[r2SCAN] ZrSi₂/Si(001), with segregated Ga: interface energy = 0.92 J/m²
[r²SCAN+rVV10 with HSE06 band edges] R-3m La2GeI2(0001) on Pm-3m SrTiO3(110): valence offset (film less substrate) = 1.95 eV, conduction offset (film less substrate) = -0.75 eV
[r²SCAN with hybrid band edges] a-Tb₀.₆Sc₀.₄O₁.₅/4H-SiC interface (remark: a learned potential made the glass; 4f levels left out): hole barrier = 2.307 eV
[r²SCAN+rVV10] I4₁/amd MoB(001) on top of Pnma Sr₃SiO(010): shortest distance across = 2.08 Å, interface dipole = 2.15 eV
[r²SCAN+rVV10 with HSE06 band edges] Im3̄ IrP₃(100)/P4mm BaTiO₃(100): valence offset (film less substrate) = 2.40 eV, conduction offset (film less substrate) = -0.19 eV
[r2SCAN] RuO₂/AlN(0001): interface energy = -3.13 J/m²
[r²SCAN+rVV10] Pnma NaMgF₃(010) on top of Pm3̄m SrTiO₃(100): work of separation = 2.01 J/m², shortest distance across = 1.98 Å, interface dipole = 0.89 eV
[r2SCAN] a-Ga₂Ti₂O₇/1L-MoSe₂ interface (remark: a learned potential made the glass; this method failed its lab check): insulator density = 3.992 g/cm³, insulator's optical permittivity = 3.950
[r²SCAN+rVV10 with HSE06 band edges] R3̄c AlF₃(0001)/P6₃/mmc Na₃Sb(0001): valence offset (film less substrate) = -7.61 eV, conduction offset (film less substrate) = 2.25 eV
[r²SCAN+rVV10 with HSE06 band edges] I4/mmm Ba₄Sb₂O(001)/R3̄c GaF₃(101̄4): valence offset (film less substrate) = 8.15 eV, conduction offset (film less substrate) = 1.34 eV
[r²SCAN+rVV10] Os(101̄0) contact to 1L-HfSe₂: unrelaxed work of separation = 1.310 J/m², spacing = 2.267 Å, work function of the contact = 5.123 eV, change of vacuum level on adding the sheet = -0.216 eV
[HSE06] Cu_i at the Ge/Si(110) heterointerface, 1.59 × 10¹⁴ atoms per square centimeter (remark: another sort of site lies lower): segregation energy (from the interior of Si) = 0.04 eV, segregation energy (from the interior of Ge) = -0.27 eV, partition energy (inside Ge less inside Si) = 0.30 eV
[r²SCAN+rVV10 with HSE06 band edges] R3̄m Ba₃As₂O₈(0001)/Fdd2 PtF₄(100): valence offset (film less substrate) = 1.26 eV, conduction offset (film less substrate) = 4.22 eV
[dielectric-dependent PBE0] a-Ho₀.₆Ta₀.₄O₁.₉/GaN interface (remark: a learned potential made the glass; 4f levels left out): computed insulator gap = 5.962 eV
[r2SCAN] LaIr₂/diamond(001): interface energy = 4.55 J/m²
[r²SCAN+rVV10 with HSE06 band edges] P3̄1m Ta₂N(0001) on top of P6₃/mmc Zr₂N₂S(0001) (remark: this method failed a lab check: a barrier's change between two metals on one substrate): electron barrier = -0.19 eV, hole barrier = 1.62 eV
[HSE06 with spin–orbit coupling] MgSe0.8125Te0.1875/CdSe0.8125Te0.1875 on GaSb(001): electron barrier from the first layer into the second = -1.156 eV, hole barrier from the first layer into the second = -0.616 eV, computed first layer's gap = 2.961 eV, computed second layer's gap = 1.189 eV
[r²SCAN+rVV10] Pm3̄m SrTiO₃(100) on top of F4̄3m CdS(100): shortest distance across = 2.91 Å
[r²SCAN with HSE06 band edges] HfNi₂Ga/α-Ga₂O₃(0001) (remark: this method failed its lab check): electron barrier = 0.08 eV, hole barrier = 4.55 eV
[r²SCAN+rVV10] Co(0001) bonded to Ti-terminated tetragonal perovskite-type PbTiO₃(100) (remark: this method failed a lab check: a work of adhesion's change between two substrates): work of separation = 1.70 J/m², work of adhesion (at most twice the metal's surface energy) = 1.70 J/m², contact angle = 110 degrees
[HSE06 with r²SCAN's spin-orbit shift] arsenene/MoSi₂N₄ vdW heterojunction: computed lower sheet's gap = 2.396 eV, computed upper sheet's gap = 2.117 eV
[r²SCAN+rVV10] Pd(001) bonded to zircon-type ScPO₄(100): spacing = 1.97 Å
[r²SCAN+rVV10] I4₁/amd TiO₂(101) on top of P6̄m2 GaSe(0001): work of separation = 0.26 J/m², shortest distance across = 3.05 Å, interface dipole = 0.07 eV
[r²SCAN+rVV10] Pm3̄m Ti₃AlN(100) on top of Fd3̄m TiW(100) [bcc (100)]: work of separation = 3.24 J/m², shortest distance across = 2.50 Å, contact potential = 0.47 eV